Relaxed structures from a DFT study of interstitial Co in ScAl7N8 (Cm)

They can include metastable forms and reference structures, such as a clean host or a free molecule. Learned potentials proposed many of the starting structures, and made any amorphous part.

A periodic cell (Al28CoN32Sc4, charge -1), relaxed in DD-RSH-CAM with forces of up to 0.14 eV/Å left:
65
Lattice="-5.0116 6.3218 5.4805 5.0116 6.3218 -5.4805 -5.0257 6.3218 -5.484" pbc="T T T"
Al 0.005 11.066 -8.175
Al -2.501 9.505 -7.28
N -0.605 9.502 -7.348
Al -2.399 12.679 -7.295
N -0.493 12.68 -7.281
Co -4.098 15.906 -6.337
N -2.864 6.329 -5.469
N 1.945 6.382 -5.508
Al -4.956 9.497 -5.466
N 2.121 9.502 -5.499
N -2.875 12.688 -5.469
Sc -4.957 12.867 -5.479
Sc -4.947 18.76 -5.489
Al 0.039 6.378 -5.445
N -3.004 9.504 -5.44
Sc 0.053 9.506 -5.433
N -5.518 7.931 -4.593
Al 2.64 7.908 -4.609
N -5.521 11.064 -4.589
Al -2.339 14.241 -4.556
N -0.546 7.849 -4.47
Al -2.425 7.901 -4.545
Al -2.426 11.109 -4.547
N -0.55 11.163 -4.472
N -5.876 14.232 -4.3
N -5.887 17.419 -4.295
N -3.072 4.747 -2.769
Al -4.929 7.885 -2.825
N -3.059 7.899 -2.76
N 2.044 7.889 -2.801
Al -4.929 11.117 -2.82
N -3.059 11.11 -2.761
N -3.073 14.267 -2.77
Al 0.07 7.918 -2.696
Al 0.065 11.1 -2.698
Al -5.003 14.263 -2.694
Al 0.024 4.797 -2.648
N 1.891 4.786 -2.6
N -5.42 9.5 -2.085
Al -7.258 9.492 -2.024
Al -2.436 3.184 -1.852
Al -2.494 6.339 -1.856
N -0.621 6.364 -1.895
Al -2.535 9.504 -1.903
N -0.67 9.508 -1.896
Al -2.498 12.672 -1.856
N -0.628 12.653 -1.899
N -0.539 3.182 -1.82
Al -7.411 12.646 -1.815
N -5.507 12.647 -1.804
N -7.367 9.511 -0.057
Al -4.973 6.311 0.036
N -3.064 6.305 -0.027
Sc -5.147 9.505 -0.031
N -2.881 9.503 0.026
Al -0.843 9.502 0.257
Al -2.376 4.771 0.873
Al -7.347 11.097 0.925
N -5.437 7.796 1.038
Al -2.681 7.826 1.043
N -5.431 11.217 1.041
Al -2.687 11.181 1.045
N -2.967 4.79 2.678
Al -4.987 7.892 2.829
N -3.117 7.902 2.875

A periodic cell (Al28CoN32Sc4, charge -1), relaxed in DD-RSH-CAM with forces of up to 0.11 eV/Å left:
65
Lattice="-5.0116 6.3218 5.4805 5.0116 6.3218 -5.4805 -5.0257 6.3218 -5.484" pbc="T T T"
Al 0.004 11.064 -8.185
N -0.607 9.505 -7.352
Al -2.503 9.504 -7.277
Al -2.403 12.687 -7.289
N -0.498 12.683 -7.291
Co -4.061 15.853 -6.336
N -2.841 6.344 -5.468
N 1.941 6.391 -5.499
Al -4.967 9.503 -5.454
N 2.122 9.504 -5.495
N -2.844 12.669 -5.469
Sc -4.94 12.897 -5.478
Sc -4.939 18.75 -5.482
Al 0.031 6.379 -5.449
N -3.012 9.506 -5.437
Sc 0.06 9.506 -5.44
N -5.531 7.938 -4.576
Al -2.42 7.907 -4.551
Al 2.63 7.918 -4.595
N -5.531 11.069 -4.577
Al -2.422 11.104 -4.55
Al -2.336 14.237 -4.572
N -0.544 7.852 -4.479
N -0.547 11.16 -4.481
N -5.904 14.242 -4.3
N -5.898 17.403 -4.302
N -3.073 4.74 -2.776
Al -4.912 7.876 -2.829
N -3.05 7.89 -2.767
N 2.022 7.929 -2.765
Al -4.914 11.132 -2.828
N -3.052 11.121 -2.765
N -3.075 14.27 -2.777
Al 0.033 7.905 -2.707
Al 0.03 11.108 -2.708
Al -5.009 14.266 -2.703
Al 0.024 4.798 -2.641
N 1.892 4.792 -2.597
N -5.364 9.503 -2.087
Al -7.183 9.502 -2.029
Al -2.437 3.183 -1.853
Al -2.501 6.331 -1.852
N -0.633 6.359 -1.89
Al -2.559 9.505 -1.919
N -0.687 9.506 -1.936
Al -2.502 12.679 -1.852
N -0.635 12.653 -1.892
N -0.541 3.184 -1.815
Al -7.413 12.645 -1.806
N -5.507 12.647 -1.81
N -7.291 9.503 -0.08
Al -4.98 6.309 0.03
N -3.072 6.294 -0.019
Sc -5.131 9.506 -0.019
N -2.885 9.504 0.017
Al -0.895 9.499 0.249
Al -2.381 4.768 0.886
Al -7.351 11.095 0.907
N -5.421 7.789 1.047
Al -2.706 7.819 1.047
N -5.423 11.222 1.048
Al -2.699 11.188 1.046
N -2.989 4.76 2.715
Al -4.99 7.891 2.84
N -3.122 7.895 2.884

A periodic cell (Al28CoN32Sc4, charge +1, atomic moments summing to 2 μB), relaxed in r2SCAN with forces of up to 0.23 eV/Å left:
65
Lattice="-5.0116 6.3218 5.4805 5.0116 6.3218 -5.4805 -5.0257 6.3218 -5.484" pbc="T T T"
Al 0.067 11.096 -8.207
N -0.627 9.493 -7.392
Al -2.433 12.661 -7.319
N -0.527 12.658 -7.318
Al -2.617 9.494 -7.145
Sc -4.99 6.34 -5.499
N -2.921 6.34 -5.491
Al -0.012 6.362 -5.473
N 1.937 6.423 -5.522
Sc 0.019 9.494 -5.478
N 2.091 9.494 -5.496
Sc -4.99 12.647 -5.499
N -2.921 12.647 -5.489
Al -0.011 12.625 -5.473
Al -4.923 15.816 -5.519
N -2.998 15.816 -5.486
Al -5.034 9.493 -5.43
N -3.088 9.493 -5.373
Al -2.442 14.219 -4.557
N -0.591 7.835 -4.491
Al -2.463 7.892 -4.508
N -5.605 7.989 -4.493
Al 2.559 7.95 -4.538
N -5.604 10.998 -4.494
Al -2.463 11.093 -4.508
N -0.591 11.152 -4.49
N -5.603 14.307 -4.527
N -5.603 17.324 -4.526
Co -6.652 15.815 -3.655
N -3.057 4.725 -2.752
N -3.058 14.26 -2.753
Al 0.039 4.768 -2.746
N 1.962 4.761 -2.736
Al -4.98 7.932 -2.738
N -3.073 7.921 -2.708
Al 0.036 7.888 -2.738
N 1.943 7.897 -2.734
Al -4.981 11.055 -2.738
N -3.074 11.068 -2.71
Al 0.037 11.098 -2.737
Al -4.945 14.213 -2.727
Al -2.495 6.313 -1.873
N -0.615 6.323 -1.942
Al -7.511 9.493 -1.87
N -5.632 9.494 -1.947
Al -2.495 12.673 -1.872
N -0.615 12.664 -1.942
Al -2.415 3.171 -1.835
N -0.49 3.172 -1.825
Al -2.419 9.495 -1.833
N -0.506 9.493 -1.837
Al -7.444 12.649 -1.841
N -5.539 12.651 -1.838
N -3.073 6.243 -0.042
Sc -5.004 9.493 -0.016
N -2.92 9.493 0.007
Al -2.558 7.761 0.839
Al -2.558 11.226 0.839
Al -2.452 4.715 0.943
Al -7.454 11.091 0.924
N -5.567 7.815 0.971
N -5.567 11.171 0.97
N -3.069 4.767 2.747
Al -4.973 7.896 2.735
N -3.05 7.905 2.745
